DFT results

With r²SCAN ΔSCF on r²SCAN+rVV10 geometries, we obtain for a surface Ru atom (bonded to 9 Ru, and to Ru of the adsorbate; level with the adsorbate-free surface's top heavy atom; one of 2 alike) beside reacted RuCp2 (split into C10H9Ru (on Ru) and H (on Ru)) on bare Ru(0001) (coverage 0.99 per nm²) (remark: its lab check passed, but had no case like this; other products may be lower) a Ru 3d5/2 core-level binding energy relative to E$_{F}$ (calibrated against one experimental peak) of 279.68 eV, a Ru 3d5/2 binding energy shift relative to the substrate peak of -0.31 eV, an initial-state Ru 3d5/2 chemical shift referenced to the substrate signal of -0.24 eV and a Ru 3d5/2 core-level shift from the substrate line (final-state part only) of -0.07 eV.